Calculated properties

We ran r2SCAN with HSE06's shift on glassy Si0.703N0.297:H (26 at.% H, 2.516 g/cm3) (remark: a learned potential made the glass; this method failed a lab check: refractive index) and found that its real part of the refractive index at 633 nm is 2.977.
We ran r2SCAN with HSE06's shift on amorphous Si60H27C13 at 1.908 g/cm³ (remark: a learned potential made the glass; this method failed a lab check: refractive index) and found that its real part of the refractive index at 633 nm is 3.498.
We ran r2SCAN with HSE06's shift on glassy zinc gallium hafnium oxide (Ga/(Zn+Ga+Hf) = 0.22, Hf/(Zn+Ga+Hf) = 0.18) (remark: a learned potential made the glass) and found that its real part of the refractive index at 633 nm is 1.988.
We ran r2SCAN with HSE06's shift on glassy indium magnesium oxide (Mg/(In+Mg) = 0.26) (remark: a learned potential made the glass) and found that its real part of the refractive index at 633 nm is 2.058.
When glassy IGTO (Sn:In:Ga = 73:16:11) is calculated with r2SCAN with HSE06's shift (remark: a learned potential made the glass), the real part of the refractive index at 633 nm is 2.068.
When glassy Si0.333C0.5N0.167:H (40 at.% H, 2.137 g/cm3) is calculated with r2SCAN with HSE06's shift (remark: a learned potential made the glass; this method failed a lab check: refractive index), the real part of the refractive index at 633 nm is 2.161.
We ran r2SCAN with HSE06's shift on glassy Si0.721N0.279:H (39 at.% H, 2.139 g/cm3) (remark: a learned potential made the glass; this method failed a lab check: refractive index) and found that its real part of the refractive index at 633 nm is 2.637.
We ran r2SCAN with HSE06's shift on glassy Si0.695N0.305:H (5 at.% H, 2.686 g/cm3) (remark: a learned potential made the glass; this method failed a lab check: refractive index) and found that its real part of the refractive index at 633 nm is 3.443.
We ran r2SCAN with HSE06's shift on glassy indium aluminum germanium oxide (Al/(In+Al+Ge) = 0.24, Ge/(In+Al+Ge) = 0.16) (remark: a learned potential made the glass) and found that its real part of the refractive index at 633 nm is 1.954.
We ran r2SCAN with HSE06's shift on glassy tin magnesium gallium zinc oxide (Mg/(Sn+Mg+Ga+Zn) = 0.21, Ga/(Sn+Mg+Ga+Zn) = 0.16, Zn/(Sn+Mg+Ga+Zn) = 0.07) (remark: a learned potential made the glass) and found that its real part of the refractive index at 633 nm is 1.982.
We ran r2SCAN with HSE06's shift on glassy ITZO (In:Zn:Sn = 56:35:9) (remark: a learned potential made the glass) and found that its real part of the refractive index at 633 nm is 2.166.
When glassy indium silicon tin oxide (Si/(In+Si+Sn) = 0.22, Sn/(In+Si+Sn) = 0.19) is calculated with r2SCAN with HSE06's shift (remark: a learned potential made the glass), the real part of the refractive index at 633 nm is 1.972.
When glassy indium tin silicon oxide (Sn/(In+Sn+Si) = 0.38, Si/(In+Sn+Si) = 0.17) is calculated with r2SCAN with HSE06's shift (remark: a learned potential made the glass), the real part of the refractive index at 633 nm is 2.001.
When glassy Si–C–O–H (27 at.% Si, 35 at.% C, 10 at.% O and 28 at.% H, 2.338 g/cm3) is calculated with r2SCAN with HSE06's shift (remark: a learned potential made the glass; this method failed a lab check: refractive index), the real part of the refractive index at 633 nm is 2.165.
When glassy indium zinc silicon oxide (Zn/(In+Zn+Si) = 0.3, Si/(In+Zn+Si) = 0.19) is calculated with r2SCAN with HSE06's shift (remark: a learned potential made the glass), the real part of the refractive index at 633 nm is 1.960.
We ran r2SCAN with HSE06's shift on glassy indium gallium zinc tin oxide (Ga/(In+Ga+Zn+Sn) = 0.21, Zn/(In+Ga+Zn+Sn) = 0.16, Sn/(In+Ga+Zn+Sn) = 0.1) (remark: a learned potential made the glass) and found that its real part of the refractive index at 633 nm is 2.083.